| Formula | Case | Method | avg. NN distance r<sub>NN</sub> [Å] | Height difference Δz between the highest and lowest atoms [Å] | Minimum first-shell coordination distance d<sub>min</sub> of V [Å] | Longest V–X distance (X = first-shell neighbor) [Å] |
|---|---|---|---|---|---|---|
| SbVC<sub>2</sub> | atomically thin sheet, -1.2% biaxial strain in its plane | GGA-PBE | 1.999 | 3.461 | 1.923 | 1.976 |